Calculated properties

[r2SCAN] additional Sb atom in organosilicate glass (SiCOH) containing one CH3 group for every three Si, charge q = 0, average of all cells (remark: the glass is a bond-switching model): Bader charge of Sb (at the transition state of migration) = 0.10 e, net spin moment (at the transition state of migration) = 1 μB, distance from Sb to its nearest atom (at the transition state of migration) = 2.53 Å, strain energy of the glass (at the transition state of migration) = 1.44 eV